α-cristobalite SiO2(101) with 4.9 single silanols per nm², band of the bend of OH bonded to Hf and Si (mixed with the Si-O stretch of OH bonded to Si; bend of OH bonded to Si; 2 modes per cell) at the reacting site before the step Hf-O-H* + Zr(NMe2)4 → Hf-O-Zr(NMe2)3* + HNMe2 (earlier: HfCl4 binds at O-H and loses Cl as HCl, then H2O replaces the grafted group's Cl with OH, releasing HCl (three times)), 1.6 nm² cell by rev-vdW-DF2 (remark: not checked against measurements) → infrared intensity per cell for polarization perpendicular to the surface 15 km/mol